Simulation summary

tetragonal V2Se5 (I4/mmm, #139) (at 2 GPa) was studied in GGA-PBEsol, where its mean density of states in a window of roughly ±0.2 eV centred on E_F equals 0.711 states/eV per atom.

rhombohedral CoTi (R-3m, #166) was studied in revPBE, where its mean density of states in a window of roughly ±0.2 eV centred on E_F equals 1.020 states/eV per atom and its mean Fermi velocity ⟨v_F⟩ equals 3.734 10⁵ m/s.

Within LDA, monoclinic HfVSe4 (Pc, #7) (remark: doubtful: it includes the strain energy of another functional's geometry) is found to have a ΔE_f of -0.86 eV atom⁻¹.

Within PET-MAD-S 1.6+D3(BJ) (machine-learned potential), tetragonal MgHg4S5 (I-4, #82) (+1.5% uniaxial strain along [110]) is found to have a V/N of 25.1 Å³/atom.

trigonal Ti3Ta2Nb3C4 (P3m1, #156) was studied in r²SCAN, where its length of lattice vector a equals 3.094 Å, its length of lattice vector c equals 19.75 Å, its calculated density equals 8.443 g/cm³, its average distance from each atom to its closest neighbor equals 2.165 Å, its shortest Ta–X distance (X in the first shell) equals 2.178 Å and its longest Ta bond length in the first coordination shell equals 2.185 Å.

monoclinic Sc2Cd3SnO8 (Cm, #8) (+3% uniaxial strain along [001]) was studied in r²SCAN, where its longest O bond length in the first coordination shell equals 2.383 Å and its mean strain normal to the load axis equals -0.995 %.

hexagonal Cr3Co3Ir2 (P-6m2, #187) was studied in GGA-PBE, where its mean density of states in a window of roughly ±0.2 eV centred on E_F equals 1.019 states/eV per atom.

orthorhombic InGa6Sb7 (Imm2, #44) was studied in MACE-MPA-0 (machine-learned potential), where its V/N equals 30.7 Å³/atom.

Within GGA-PBEsol, pyrargyrite Ag3SbS3 (R3c) (-2.4% biaxial strain in the (0001) plane) is found to have an electron effective mass of 0.42 m0.

tetragonal Ba2SrHf3O9 (P4/mmm, #123) was studied in PW91 (remark: without LO-TO splitting), where its highest-frequency Γ mode without LO–TO splitting equals 758 cm⁻¹.

Within PBE+D3(BJ), Se (P3121) (+2% uniaxial strain along [11-20]) is found to have a length of lattice vector a of 4.063 Å, a length of lattice vector c of 5.115 Å, a calculated density of 5.312 g/cm³, an average distance from each atom to its closest neighbor of 2.439 Å, a shortest Se–X distance (X in the first shell) of 2.439 Å and a longest Se bond length in the first coordination shell of 2.444 Å. When unstrained Se (P3121) is measured, a = 4.364 Å (300 K). When unstrained Se (hexagonal chains, P3121) is measured, the density is 4.81 g/cm³ (298 K).

Within LDA, tetragonal Pb3SnSeTe3 (P4/mmm, #123) (-1% uniaxial strain along [110]) is found to have a V/N of 30.1 Å³/atom.